First-principles data

DFT-r2SCAN run on interstitial B at the coincidence interface of tetragonal MoSi2(110) with N-terminated wurtzite AlN(000-1), one solute atom per 0.71 nm², matched at 4:9 surface cells, rotated by 0.1°, AlN strained by -2.8% and -3.1% (remark: not checked against measurements; an idealized interface, with no sites tried inside the AlN) finished: E_seg at the most stable site, relative to a bulk MoSi2 interstitial site (negative = bound) = -2.42 eV